DFT results

BaCo₃O₆ (space group #63)
functional: r2SCAN+rVV10
density: 5.46 g/cm³
energy above competing phases: -17 meV/atom
cohesive energy: 5.20 eV/atom
states at Fermi level: 0.21 per eV per atom

CdZn₂Sn₃N₆ (space group #157)
functional: r2SCAN+rVV10
density: 7.50 g/cm³
energy above competing phases: 140 meV/atom
cohesive energy: 3.62 eV/atom

ruthenium monosilicide (RuSi) (space group #62)
functional: r2SCAN
density: 7.99 g/cm³
energy above competing phases: 83 meV/atom
cohesive energy: 6.06 eV/atom
states at Fermi level: 0.64 per eV per atom
lab value: RuSi (cubic): density 8.246 g/cm³

PrCuO2 (space group R-3m)
functional: r2SCAN
density: 5.55 g/cm³
energy above competing phases: 35 meV/atom